Computed values

chalcopyrite cadmium germanium diphosphide [I-42d, #122], Br_P center, substitution level 1/16 by r²SCAN => energy of substitution 0.8 eV
ordered ScHf1.5Zr0.5Zn3 [I4mm, #107] by r2SCAN+SOC (remark: doubtful: it includes the strain energy of another functional's geometry) => formation enthalpy -0.3 eV/atom
CuHf2Bi3 [P-4m2, #115], Hg_Cu center, substitution level 1/4 by GGA-PBEsol => N(E) within ~0.4 eV of EF 0.570 states/eV per atom
AuAg4Al [Cmmm], (010) surface, 6.3 Å film by r2SCAN+SOC (remark: doubtful: it includes the strain energy of another functional's geometry) => surface energy γ 1.1 J m-2